With HSE, we obtain for near-interface V_O, SiO2 on the polar faces of GaN (2.5 Å into the amorphous SiO2 from interface 1, the Ga face, (0001), of GaN against SiO2, at a site bonded to 2 Si) (remark: one site in one model; shallow levels aren't counted; a lower state of another sort isn't counted; the defect moves or rebonds away from this site; a charge may be bound only by the small cell) an equilibrium charge state with EF = E_VBM of GaN of 2 e and a q (EF at GaN CBM) of 0.00 e.
With HISS, we obtain for an N dangling bond (backed by three Ga) with O in place of the N near the interface of Al2SiO5 on GaN(0001) (1.2 Å into the GaN from interface 2, the N face, (000-1), of GaN against Al2SiO5) (remark: one site in one model; shallow levels aren't counted) an equilibrium charge state with EF = E_VBM of GaN of 2 e and a q (EF at GaN CBM) of 0.00 e.